Simulation summary

Calculations on TiTaSi₂ (space group No. 166) ((0001) biaxial strain, ε = -3%) with RPBE yield a near-Fermi-level density of states (DOS, window half-width ≈ 0.2 eV) of 0.548 states/eV per atom and an average Fermi velocity of 4.335 10⁵ m/s.
Calculations on MnCrBa₂O₆ (space group No. 164) ((0001) biaxial strain, ε = +2%) with PW91 yield a near-Fermi-level density of states (DOS, window half-width ≈ 0.2 eV) of 0.494 states/eV per atom, a degree of spin polarisation around EF of 78.93 % and a largest local spin magnetic moment μ_spin of 2.178 μ_B.
Calculations on LuNi2Si2 (space group I4/mmm) (-2% biaxial strain in the (001) plane) with r2SCAN yield a lowest ω_opt(Γ) (< 0 if imaginary) of 148.5 1/cm.
Calculations on Mo₃TaTi₂ (space group No. 65) ((001) biaxial strain, ε = -2%) with PBEsol yield a mean atomic volume of 15.5 A^3/atom.